tetragonal GaAlNi2 in P4/mmm, tetragonal (lattice fixed to that of Pd2AlGa) was studied in GGA-PBEsol, where its net spin moment equals 0.00 μB/atom.
Within r²SCAN, hexagonal TiO3 in P6322, hexagonal (lattice fixed to that of IrO3) is found to have a net spin moment of 0.50 μB/atom.
Within HLE17, orthorhombic AlIrCoTi in Pmmm, orthorhombic is found to have a net spin moment of 0.25 μB/atom.
Ba2NiN2 in Fmmm was studied in GGA-PBEsol (remark: doubtful: it relaxed to a cell whose proportions differ from the given one's by over 8%), where its net spin moment equals 0.00 μB/atom.
Within M06-2X, orthorhombic OsNO2F6 in Cmmm, orthorhombic (6 GPa) is found to have a net spin moment of 0.30 μB/atom.
Within LDA (VWN), hexagonal VHfS2Te2 in P-6m2, hexagonal is found to have a net spin moment of 0.12 μB/atom.
Within SCAN, trigonal CuMgNaF6 in P312, trigonal is found to have a net spin moment of 0.22 μB/atom.
FeGeO3 in Pmma (on the lattice of CuGeO3) was studied in DFT-LDA, where its net spin moment equals 0.79 μB/atom.
trigonal VTiBr6 in P-31m, trigonal (lattice fixed to that of HfVBr6) was studied in DFT-LDA, where its net spin moment equals 0.00 μB/atom.
rhombohedral Al3VZr2 in R-3m, rhombohedral ([0001] axis strained uniaxially by -2.4%) was studied in HSE12s, where its net spin moment equals 0.32 μB/atom.
rhombohedral CuFeSr2O6 in R-3, rhombohedral (lattice fixed to that of Sr2FeAuO6) was studied in r2SCAN+SOC, where its net spin moment equals 0.50 μB/atom.
Within GGA-PBEsol, tetragonal Ni2MnMgC in P4/mmm, tetragonal (remark: not the ground state) is found to have a net spin moment of 0.27 μB/atom.